| Formula | Case | Method | Remark | Segregation energy from an interstitial site in bulk CoAl (negative if bound) [eV] |
|---|---|---|---|---|
| carbon interstitial at the coincident-site interface joining CoAl(110) to the Si-terminated 3C-SiC(111) face | most stable interstitial site, one solute atom per 0.90 nm², matched at 8:11 surface cells, rotated by 12.4°, SiC strained by 3.1% and -3.3% | r²SCAN | not checked against measurements; an idealized interface, with no sites tried inside the SiC; the host has moments that may be an artifact; may not be fully relaxed; the interface was relaxed in a higher electronic state | -2.40 |